Simulation summary

Task: estimate the r2SCAN meta-GGA result for the 193Ir Mössbauer spectrum of Ir1 Mg1 Nd4 in F-43m, no. 216.
Answer: Ir quadrupole splitting 4.11 mm/s, EFG tensor eigenvalue Vzz for Ir 26.6 ×10²¹ V/m² and asymmetry parameter of the electric field gradient at Ir 0.00